Na₂AsS₃ (#12)
functional: DFT-r2SCAN
magnetization M: 0.00 μB per atom

ScNi₄Zn (#216)
functional: DFT-r2SCAN
magnetization M: 0.00 μB per atom